First-principles data

Formula & Case & Theory & Remark & E$_{t}$ − E$_{v}$ (+6/+5), a-InGaZnO$_{4}$ [eV] \\
\hline
C on O's site near the interface of amorphous SiO2 on amorphous InGaZnO4 (model 2) & 3.4 Å into the amorphous InGaZnO4 from interface 2 & HISS & one site in one model; one charge is only metastable; the glass itself may hold the carrier; the defect moves or rebonds away from this site; includes a wider rearrangement of the stack; an unsure charge correction; its depth differs with its charge; the same calculation in HSE06 missed its lab check & 3.73 \\